compound & space group & case & functional & remark & result \\
\hline
the reaction CH3C(C)O* → CH3CC* + O* on Si-terminated MnP-type RhSi(011) (axes b < a < c) precovered with 15.2 Si per nm² & - & 1.58 nm² cell & RPBE//rev-vdW-DF2 & the surface itself rearranges; the barrier may be too high, as the path starts above the reactants' lowest state & activation barrier from the adsorbed reactant 1.63 eV \\
HfO2 & Pca21 & Ti on Hf's site next to Zr on Hf's site, charge -1, spin 1/2, about C1 symmetry, nucleus: Ti with 7 O at 2.03 to 2.39 Å, part of the defect and with the most spin & DD-PBE0 on HSE06 geometries & the electron may be partly the host's own & net spin on the atom (in its Voronoi cell) 0.905 electrons \\
Si$_{3}$N$_{4}$ on polar-face Al$_{0.25}$Ga$_{0.75}$N & - & N atom (bonded to 1 Al at 1.89 Å and 3 Ga at 1.93 to 1.98 Å; 3.9 Å from the defect's centre; 1.4 Å into the Al0.25Ga0.75N from the interface at the metal face (0001) of Al0.25Ga0.75N) at interstitial H (charge -1; 2.6 Å into the Al0.25Ga0.75N from the interface at the metal face (0001) of Al0.25Ga0.75N) in a stack & HSE06 hybrid DFT & one small model of the interface & intrinsic-atomic-orbital (IAO) charge of N (ground state) -0.93 e \\
Ge(001)-(2×1), bare except at the reaction site & - & reaction Br* + H* → HBr(g) (recombinative desorption) at the two atoms of one dimer (Ge-Br and Sn-H), A = 2.56 nm² per surface cell & transition-state theory on rev-vdW-DF2//r2SCAN+rVV10 & r2SCAN+rVV10 missed its lab check on barriers; the products lie above the transition state & log10 of the rate constant of crossing the barrier in s⁻¹ (300 °C) 2.9; log10 of the rate constant of crossing the barrier in s⁻¹ (400 °C) 4.4; log10 of the rate constant of crossing the barrier in s⁻¹ (500 °C) 5.5 \\